Computed values

crystal; case; theory; remark; result
adsorbate-free Ru(0001); band of the antisymmetric C-H stretch of CH2 bonded to C and three Ru (one mode per cell) at the reacting site before the step ZnEt* → Zn* + Et* (earlier: ZnEt2 dissociates at its bond to Et), cell covering 1.0 square nanometres; r2SCAN+rVV10; not checked against measurements; surface-normal component of the infrared intensity per cell 0.3 km/mol
amorphous InGaZnO4 slab bearing 6.9 OH per square nanometer of surface; band of the umbrella of CH3 bonded to C (one mode per cell) at the reacting site before the step O-H* + O-ZnEt* → (O)2Zn* + C2H6 (earlier: ZnEt2 binds at O-H and loses Et as C2H6), cell covering 1.2 square nanometres; DFT-PBEsol; "such values missed their lab check in r2SCAN+rVV10; one small patch, and a learned potential made the glass"; harmonic normal-mode frequency 1337 cm^-1